- BaMg3S4 (P63/mmc): BEEF-vdW formation energy -1.60 eV per atom
- In4AlSb5 (Imm2): HSE06 hybrid DFT calculated smallest direct gap 0.634 eV
- Ga2LuN5Sc2 (R-3m): DFT (PBEsol) hole mass (harmonic mean over directions) 0.581 m_e, shear modulus (Hill average) 97.20 GPa, Young's modulus (Hill average) 252.6 GPa, elastic constant C11 395.9 GPa, elastic constant C12 137.9 GPa
- InO6ScSnSr (R3): r2SCAN+D3(BJ)-ATM (remark: without LO-TO splitting) highest zone-center phonon 670 cm⁻¹
- WNb2CN2 (Amm2): HSE06 hybrid DFT (remark: doubtful: it includes the strain energy of another functional's geometry) formation energy -0.84 eV per atom
- Br8SnZr (P2): r2SCAN+D3(BJ) (remark: without LO-TO splitting) highest zone-center phonon 284 cm⁻¹
- Al2N4SnZn (Pm): DFT (PBEsol) formation energy -0.69 eV per atom
- AsCa4ClSSe (I-4m2), [100] axis strained uniaxially by +0.5%: r2SCAN meta-GGA volume 25.3 Å³ per atom